Simulation summary

rev-vdW-DF2 run on SiH₂OC(CH₃)(CHC(CH₃)(O))(ads) on Ir(100) finished: net Bader charge on the adsorbate = 0.04 e, work function change on adsorption (one adsorbate per 1.19 nm²) = -0.86 eV, highest harmonic wavenumber of the adsorbate = 3067 cm-1